Computed values

Q: What does r²SCAN give for As1 Ba1 O8 P1 Se1 [Cm]?
A: The mean electron mass is 0.88 electron masses.

Task: estimate the rVV10 result for a sheet of YGaI4 [C2/m] (3 layers) (remark: doubtful: the result may have an error that comes from the set-up or the analysis).
Answer: mean electron mass 0.61 electron masses

Task: estimate the r²SCAN result for F18 Li6 Si1 Sn2 [P3].
Answer: mean electron mass 0.97 electron masses

Task: estimate the optB88-vdW result for a nanosheet of Hf1 S2 Se2 Zr1 [Pm] (1-layer-thick film) (remark: doubtful).
Answer: mean electron mass 0.44 electron masses

Task: estimate the sX-LDA result for Al3As2Sb [Pmn21].
Answer: mean electron mass 0.33 electron masses

Q: What does r2SCAN+D4 give for a nanosheet of In2 S2 Se1 [R-3m] (1-layer-thick film)?
A: The mean electron mass is 0.25 electron masses.

Task: estimate the OFR2 result for Hf1 O8 Sn3 [P2].
Answer: mean electron mass 0.28 electron masses

Task: estimate the PBEsol result for Ca1 Ge2 O7 Zr1 [C2].
Answer: mean electron mass 0.49 electron masses

Task: estimate the HSE06+D3(BJ) result for a sheet of ZrBrCl [R3m] (2 layers).
Answer: mean electron mass 0.79 electron masses

Q: What does MS-PBEl give for RbYTlInI6 [R3] (remark: doubtful)?
A: The mean electron mass is 2.16 electron masses.

Task: estimate the SOGGA result for Ca2 I6 Mn1 [P-31m] (remark: doubtful).
Answer: mean electron mass 2.33 electron masses

Task: estimate the PBEsol result for S1 Se3 Si1 Sn2 [Cm] (remark: doubtful: the gap is so narrow that the bands may be inverted).
Answer: mean electron mass 0.43 electron masses

Task: estimate the WC result for Mg1 O4 Si1 Zn1 [Cm].
Answer: mean electron mass 0.35 electron masses

Q: What does LDA give for a nanosheet of bismuth selenoiodide [P21/m] (2L)?
A: The mean electron mass is 0.19 electron masses.

Q: What does r²SCAN give for Bi2 Ca1 O6 [P-31m]?
A: The mean electron mass is 0.37 electron masses.

Q: What does PBEsol give for Bi2 S3 Sb6 Te9 [Pm]?
A: The mean electron mass is 0.19 electron masses.